Task: estimate the DFT-PBE result for Na₂Mg₂CS [P4mm] (remark: doubtful: it includes the strain energy of another functional's geometry).
Answer: formation energy -0.2 eV per atom

Task: estimate the rSCAN result for ordered W₀.₅Mo₀.₅O₃ [P4mm] (remark: doubtful: it includes the strain energy of another functional's geometry).
Answer: formation energy -2.2 eV per atom

Task: estimate the DFT-PBE result for Zr₃Cu₄Ga₂ [P6̄2m] (remark: doubtful: it includes the strain energy of another functional's geometry).
Answer: formation energy -0.4 eV per atom

Task: estimate the DFT-PBE result for Hf3FeAl2C [Fd-3m].
Answer: formation energy -0.6 eV per atom